Calculated properties

## KBiO₂ [R3̄m, rhombohedral]
r2SCAN+rVV10 results
total magnetic moment per atom: 0.00 Bohr magnetons per atom

## Mn₃AgAu [P4/nmm, tetragonal]
r2SCAN, from the Fermi surface results
average plasma frequency ω_p: 4.20 eV

## Na₉Ga₂₅N₂₅ [P3m1, trigonal]
r2SCAN results
remark: the magnetic order is undecided
largest site-resolved magnetic moment: 0.13 Bohr magnetons
saturation magnetization: 0.01 T
Fermi-level spin polarization magnitude: 5 %
energy by which FM order is favored over the best competing order: 4 meV per magnetic atom

## Na₂Th₂P₃F [R3m, rhombohedral]
r2SCAN results
remark: without LO-TO splitting
maximum zone-center phonon frequency (no LO-TO splitting): 363 1/cm